Computed values

Fe3AlSi2 in P6/mmm by GGA-PBEsol => atomic volume 13.0 Å^3/atom
La6GeSe5 in C2/m by PET-OMAD-S (machine-learned potential) => ΔEf -1.75 eV per atom
Li4ZnN2 in R-3m by mBEEF => hole effective mass mh* harmonically averaged over directions 1.240 mₑ
FeCo7 (11-20) in P-6m2, 3.7 Å film by HSE => computed E_gap 0.00 eV